* tantalum cobalt silicide TaCoSi (space group F4̄3m): LDA directionally averaged hole effective mass (harmonic mean) 0.646 m₀
* lead mercury selenide PbHgSe₂ (space group Pmc2₁): GLLB-SC directionally averaged hole effective mass (harmonic mean) 0.629 m₀
* rocksalt SrO: rMGGAC directionally averaged hole effective mass (harmonic mean) 0.937 m₀
* CdZn₇S₅Se₃ (space group P3m1): r2SCAN directionally averaged hole effective mass (harmonic mean) 0.461 m₀
* Ruddlesden-Popper Sr₂TiO₄ (space group I4/mmm), +4.5% shear strain between [110] and [001]: HSE06 (remark: doubtful) directionally averaged hole effective mass (harmonic mean) 1.470 m₀
* Ga₂Te₂S₃ (space group C2/m): TASK directionally averaged hole effective mass (harmonic mean) 0.279 m₀
* calcium bismuth oxide CaBi₂O₆ (space group P3̄1m), +1% biaxial strain in the (10-10) plane: TM directionally averaged hole effective mass (harmonic mean) 3.811 m₀
* K₂NaNF₆ (space group Fm3̄m): r2SCAN (remark: doubtful) directionally averaged hole effective mass (harmonic mean) 6.808 m₀